{"formula": "a Ga vacancy near the interface of pseudomorphic Al0.25Ga0.75N on GaN(0001)", "case": "1.6 Å into the Al0.25Ga0.75N from interface 1, the Ga face, (0001), of GaN against Al0.25Ga0.75N, at a site bonded to 4 N", "xc": "HISS", "remark": "one site in one model; the same calculation in HSE06 missed its lab check", "effective correlation energy U_eff at charge state -1 [eV]": 0.51, "effective correlation energy U_eff at charge state -2 [eV]": 0.54}
{"formula": "amorphous multicomponent oxide with In, Ga and Zn cations in a mole ratio of 3:1:1", "case": "O atom (bonded to 3 In; 2.27 Å from the defect) at an O vacancy (charge +2; the missing O was bonded to 3 In and 1 Zn; nearest metals Zn at 2.1 Å, In at 2.3 Å, In at 2.4 Å, In at 2.6 Å and Ga at 3.8 Å)", "xc": "r²SCAN", "remark": "not checked against measurements; a learned potential made the glass; without the cell's charged background, about 0.2 eV higher per unit of positive charge; with the core hole its sign may differ", "initial-state O 1s core-level binding energy shift relative to the O average in the defect-free film [eV]": 0.44, "initial-state O 1s core-level binding energy shift relative to the same atom in the defect-free structure [eV]": 0.73}
{"formula": "SiC", "sg": "P63mc", "case": "Si recoil, 4H polytype, single trajectory of a 61.6 eV PKA on one of the inequivalent sites, coordinated by 4 C, 192-atom supercell at 0 K, recoil direction about 3° from [0001] and 3° from the direction to a bonded neighbor, impact parameter 0.1 Å with the C atom 1.9 Å ahead", "xc": "r2SCAN molecular dynamics", "recoil atom kinetic energy after 3.29 fs [eV]": 49.29, "recoil atom kinetic energy after 4.99 fs [eV]": 27.45, "recoil atom kinetic energy after 7.29 fs [eV]": 9.14, "recoil atom kinetic energy after 10.86 fs [eV]": 4.63, "recoil atom kinetic energy after 16.66 fs [eV]": 2.73, "recoil atom kinetic energy after 24.48 fs [eV]": 1.41}
{"formula": "TiB2", "sg": "P6/mmm", "case": "interstitial N, preferred site, N adjacent to 2 B, host B shifted off lattice positions, N from NH3 with H2 evolution", "xc": "r²SCAN", "remark": "not checked against measurements", "dissolution energy neglecting zero-point vibrations [eV]": 5.64, "solution energy E_sol including zero-point energy [eV]": 5.25}
{"formula": "interstitial chlorine in amorphous indium gallium oxide (In:Ga = 1:5)", "case": "site where it relaxes to chloride at q = -1, with a Cl–In bond of 2.52 Å and a Cl–Ga bond of 2.66 Å, Fermi level at the CBM, referenced to ½Cl2", "xc": "HSE06 (relaxed in HSE06)", "remark": "a learned potential made the glass; not checked against measurements; one site in one model; includes a lasting rearrangement of the glass", "ΔEf (charge -1) [eV]": -1.05}
{"formula": "Si–H bond-breaking reaction of silicon with HF in aqueous media (cluster model: SiH(SiH3)(OH)–H)", "case": "3 additional explicit water molecules, 1 M etchant, associative mechanism", "xc": "ωB97M-V/C-PCM//B3LYP-D4", "remark": "this method missed its lab check", "Gibbs free energy barrier at 25 °C (largest rise from the reactants or any preceding minimum) [kJ mol⁻¹]": 68.9, "log10 k (Eyring, per bond, k in s⁻¹, 25 °C, 1 M etchant)": 0.7}
{"formula": "bare monoclinic ZrO2(001)", "case": "surface Zr atom (bonded to 4 O, and to Cl of the adsorbate; 0.5 Å below the adsorbate-free surface's top heavy atom) beside reacted MoO2Cl2 (split into ClMoO2 (on O and Zr) and Cl (on Zr)), coverage 0.93 per nm²", "xc": "r2SCAN ΔSCF on r2SCAN+rVV10 geometries", "remark": "its lab check passed, but had no case like this; the surface is metastable, as it has a lower form; its calibration, in a metal, may not carry over; other products may be lower; less sure for a transition metal in a compound", "Zr 3d5/2 BE (vs. E_vac of the adsorbate-free surface, one-point calibration to experiment) [eV]": 187.34}
{"formula": "La_Ta in the TaN(001)/a-SiO2/TaN(001) stack with 4.0 excess O per nm²", "case": "at interface 1, in the electrode monolayer next to the oxide, with 5 N–defect and 1 O–defect bonds, 8.0×10¹³ cm⁻²", "xc": "r²SCAN", "remark": "one site in one model; includes another atom's leaving its site; only its sign was checked against measurements", "ΔΦe, positive for increasing effective work function [eV]": -0.04}
{"formula": "(110) surface of tantalum carrying 4.9 Cl per nm² on the terrace", "case": "etch step *TaO + *Cl → TaOCl(g) (the Ta is an adatom, and takes Cl from the terrace), 1.23 nm² surface cell", "xc": "RPBE//r2SCAN+rVV10", "remark": "not checked against measurements; its electronic state is in doubt; other bonds change too; the open-shell product is less sure", "overall reaction energy to the desorbed products [eV]": 3.78, "ΔE_des of the gaseous product [eV]": 4.06, "desorption energy of the gaseous product from its lowest adsorbed form found [eV]": 4.20}
{"formula": "bare Rh(111)", "case": "surface Rh atom (bonded to 9 Rh, and to O of the adsorbate; 0.1 Å above the adsorbate-free surface's top heavy atom; one of 3 alike) beside intact adsorbed Ti(OMe)4, coverage 1.01 per nm²", "xc": "PBEsol ΔSCF on r2SCAN+rVV10 geometries", "remark": "its lab check passed, but had no case like this", "Rh 3d5/2 BE (vs. EF, one-point calibration to experiment) [eV]": 307.11, "Rh 3d5/2 CLS relative to the substrate component [eV]": -0.11}
{"formula": "amorphous multicomponent oxide with In, Ga and Zn cations in a mole ratio of 1:4:1", "case": "O atom (neighbours Ga at 1.93 Å (which has 4 O), Zn at 1.97 Å (4 O), In at 2.24 Å (5 O), In at 2.25 Å (4 O); 2.79 Å from the defect) at an O vacancy (charge 0; the missing O was bonded to 1 In and 2 Ga; nearest metals In at 1.1 Å, Ga at 1.5 Å, Ga at 3.2 Å, Ga at 3.3 Å and Ga at 3.4 Å), 1 eV broadening, energies calibrated against the measured ZnO peak", "xc": "r2SCAN with half a core hole", "remark": "such values missed their lab check; a learned potential made the glass; includes a lasting rearrangement of the glass", "photon energy at which the O K-edge absorption cross section first reaches 0.25 Mb [eV]": 531.84, "centroid energy of the O K-edge absorption spectrum between 528 and 548 eV [eV]": 538.80, "energy position of peak 1 of 3 in the O K-edge X-ray absorption near-edge structure [eV]": 533.2, "E_peak (O K-edge XAS, 2nd of 3 peaks) [eV]": 538.4, "O K-edge XAS peak energy E_peak (3rd of 3) [eV]": 541.4}
{"formula": "cubic Y2O3", "sg": "Ia-3", "case": "Ge atom occupying an Y lattice site, charge 0, spin 1/2, on the Y site with 6 O at a mean 2.28 Å, about C3 symmetry, nucleus: Y with 6 O at 2.24 to 2.35 Å, 3.79 Å from the atom with the most spin, mean of 3 alike", "xc": "PBEsol on HSE06 geometries", "remark": "this charge is never the stable one; the isotropic part lacks core polarization", "A_iso(⁸⁹Y) [MHz]": -6.79, "⁸⁹Y uniaxial hyperfine constant (A∥ − a_iso)/2 [MHz]": -0.69}
{"formula": "a-In-Zn-O (cation ratio In:Zn = 1:3)", "case": "H atom (of a hydroxyl; nearest O at 0.974 and 2.13 Å; its O has Zn at 2.07 Å (which has 4 O), In at 2.22 Å (6 O), In at 2.35 Å (6 O)) at interstitial H (charge +1; as a hydroxyl; nearest metals Zn at 2.4 Å, In at 2.5 Å, Zn at 2.5 Å, In at 2.6 Å and Zn at 3.0 Å)", "xc": "r²SCAN", "remark": "such values missed their lab check, which had only other elements; a learned potential made the glass", "²H QCC (C_Q) [MHz]": 0.278, "quadrupolar asymmetry parameter ηQ": 0.03}
{"formula": "a-Ga-Zn-O (cation ratio Ga:Zn = 2:1)", "case": "O atom (bonded to 2 Ga and 1 Zn; 3.05 Å from the defect) at interstitial H (charge -1; as H on metal; nearest metals Ga at 1.6 Å, Zn at 1.8 Å, Zn at 3.0 Å, Ga at 3.4 Å and Ga at 3.4 Å)", "xc": "r²SCAN", "remark": "such values missed their lab check; a learned potential made the glass; usually not the lowest form at this charge", "¹⁷O quadrupolar coupling constant C_Q [MHz]": 5.05, "quadrupolar asymmetry parameter ηQ": 0.84}
{"formula": "the reaction Al(CH3)2(Cp)* → Al(CH3)2* + (Cp)* on Al/Co-terminated CoAl(110)", "xc": "r2SCAN+rVV10//rev-vdW-DF2", "remark": "the same calculation in rev-vdW-DF2 missed its lab check; an adsorbate's ring lies on the surface, and has nearly left its metal; a lower path, on which other bonds change too, may exist; the slab's lower magnetic state isn't used; further bonds break past the saddle", "ETS − EIS, with the adsorbed reactant as initial state [eV]": 0.20}
{"formula": "hydroxylated α-cristobalite SiO2(101) (single silanols, 4.9 OH/nm²)", "case": "band of the antisymmetric C-H stretch of CH3 bonded to Si (6 modes per cell) at the reacting site before the step O-SiMe3* + HfCl4 → O-HfCl3* + SiMe3Cl (earlier: SiMe3(NMe2) binds at O-H and loses NMe2 as HNMe2), cell area 1.6 nm²", "xc": "r2SCAN+rVV10", "mean bond length ⟨r⟩ of the stretching bonds [Å]": 1.095, "Cartesian spring constant between the bonded atoms along the internuclear axis [eV/Å²]": 30.0}
{"formula": "Ti2AlC", "sg": "P63/mmc", "case": "(0001) cleavage, MAX phase, cleaved between atomic planes 2.28 Å apart, Ti-terminated on one side and Al-terminated on the other", "xc": "r²SCAN", "remark": "r2SCAN probably overstates the clean faces' magnetism", "traction at a rigid opening displacement of 0.15 Å [GPa]": 11.0, "traction at a rigid opening displacement of 0.3 Å [GPa]": 18.5, "traction at a rigid opening displacement of 0.45 Å [GPa]": 23.2, "traction at a rigid opening displacement of 0.6 Å [GPa]": 25.8, "traction at a rigid opening displacement of 0.8 Å [GPa]": 26.7, "traction at a rigid opening displacement of 0.87 Å [GPa]": 26.6}
{"formula": "2H-MoSe2", "sg": "P63/mmc", "case": "Er on Mo's site", "xc": "DD-RSH-CAM", "remark": "this method missed its lab check", "most positive stable charge state [e]": 0.00}
{"formula": "uncoated beta-Mo2N(001)", "case": "ordered monolayer of the thiol C8H18S (R-SH → RS* + ½ H2, R = octyl), 5.54 × 10¹⁴ molecules/cm², 1 per cell", "xc": "rev-vdW-DF2", "remark": "this kind of calculation missed its lab check; r2SCAN+rVV10's magnetism here may be an artefact; such changes were mostly too negative", "work function change upon coating [eV]": -1.38}
{"formula": "AlN", "sg": "P63mc", "case": "substitutional Ni on the Al site at a pure-screw threading dislocation (b = c), screw dislocation, b = [0001], line parallel to b, lowest-energy core configuration found, 1 defect per 10.0 Å of dislocation length", "xc": "HSE06 on r2SCAN geometries", "remark": "not checked against measurements", "bulk defect level (-1/-2) above Ev [eV]": 4.77}
{"formula": "aqueous cleavage of the Si-O bond of Si(OH)3-OH by HF2⁻ with NH4⁺", "case": "associative route in 1 M pre-associated etchant with 3 extra explicit solvent waters", "xc": "DLPNO-CCSD(T)/CBS//B3LYP-D4 plus ωB97M-V/SMD solvation", "remark": "this method missed its lab check", "relative free energy ΔG of the adduct IM1 at 25 °C (separated reactants taken as zero) [kJ mol⁻¹]": 29.8}
{"formula": "Al2Sc", "sg": "Fd-3m", "case": "suspended 1.19 nm diameter [110]-oriented nanowire, modeled as a periodic Al22Sc11 cell of 33 atoms", "xc": "r²SCAN", "remark": "magnetic here, unlike the bulk, perhaps spuriously", "Fermi-level DOS per atom [states/(eV atom)]": 0.504}
{"formula": "RuSi", "sg": "Pm-3m", "case": "self-supporting film (orientation (111), thickness 1.09 nm), 13 atomic planes, both outermost planes Si, [10-1] transport at 300 K", "xc": "PBEsol + non-self-consistent spin-orbit coupling on rescaled r2SCAN geometries", "remark": "not checked against measurements", "bulk-normalized conductivity (CRTA, same τ as bulk)": 0.916}
{"formula": "reaction Al(CH3)2Cl* → Al(CH3)Cl* + CH3* on Al-terminated RuAl(100) precovered with 1.9 dmbd per nm²", "case": "1.61 nm² cell, dmbd: 2,3-dimethylbutadiene", "xc": "rev-vdW-DF2", "remark": "this method missed its lab check on clean surfaces' barriers; the clean surface's cell may differ in width", "ΔETS relative to the clean surface (gas-phase reference for both) [eV]": 0.11}